compound; space group; case; method; remark; result
hexagonal CeCoSi; P-62m, No. 189; -; r²SCAN; -; mean atomic volume 16.5 A^3/atom
cubic PdBe4Zn; F-43m, No. 216; -; phonons alone in r2SCAN, at 300 K; -; electron λ_mfp (300 K, r2SCAN) 18.3 nm
tetragonal Au2BrCl; I41md, No. 109; -; r2SCAN+rVV10; -; net magnetization 0.00 μ_B/atom
hexagonal AlNbN2; P63/mmc, No. 194; -; r²SCAN; -; calculated smallest valence-to-conduction band separation at the same k-point 1.50 eV
cubic RbAt; Fm-3m, No. 225; -; r2SCAN+rVV10; -; net magnetization 0.00 μ_B/atom
rhombohedral AgRhS2; R3m, No. 160; -; r²SCAN; -; "optical permittivity ε_opt 14.51; frequency of the lowest Γ-point optical mode 19 1/cm; frequency of the highest optical mode at the Γ point (LO–TO splitting included) 384 1/cm"
tetragonal NdW6Si2; I4/mmm, No. 139; -; r²SCAN; 4f moments left out; net magnetization 0.00 μ_B/atom
tetragonal BaPtSn3; I4mm, No. 107; -; GGA-PBEsol; -; "direction-averaged CLTE (PBEsol, full QHA, T = 300 K) 13.5 10⁻⁶/K; degree of compensation of positive thermal expansion by NTE modes at T = 300 K, calculated with PBEsol 0.0 %"
trigonal KBa3F6; P-3m1, No. 164; spin-restricted; rev-vdW-DF2; -; ΔEf -3.54 eV atom⁻¹
orthorhombic RbAuS; Cmcm, No. 63; temperature: 300, bands: hse06, carriers: holes, doping: 19; strained cells' stresses (r2SCAN); -; longitudinal modulus used as AMSET input 28 GPa
rhombohedral KSnSb; R3m, No. 160; -; r2SCAN+rVV10; -; calculated smallest valence-to-conduction band separation at the same k-point 0.77 eV
orthorhombic Th2Tc3Ga; Cmcm, No. 63; -; linear response in r2SCAN; -; electron-phonon coupling parameter λel-ph 0.89